DFT results

orthorhombic O6Sn2TiZr (space group Amm2, No. 38), -1.5% biaxial strain parallel to (001) | DFT (r2SCAN) | ΔE vs. the undeformed cell 5.582 meV/atom | mean in-plane stress σ_∥ (positive = tensile) -4.141 GPa